Computed values

Calculations on La2MgPd [Fm-3m] with DFT-r2SCAN yield a density of 6.13 g/cm³, an energy above competing phases of 186 meV/atom, a cohesive energy of 3.74 eV/atom and a states at Fermi level of 0.75 per eV per atom. Calculations on AlGeSi2Te [R-3m] with r2SCAN+rVV10 yield a density of 3.83 g/cm³, an energy above competing phases of 14 meV/atom and a cohesive energy of 4.17 eV/atom. Calculations on CsTlNi2Cr3O12 [P213] with r2SCAN+U yield a density of 4.80 g/cm³ and an energy above competing phases of -6 meV/atom. Calculations on NaCa3Bi3 [R3c] with DFT-PBEsol yield a density of 5.90 g/cm³, an energy above competing phases of 102 meV/atom and a states at Fermi level of 0.74 per eV per atom.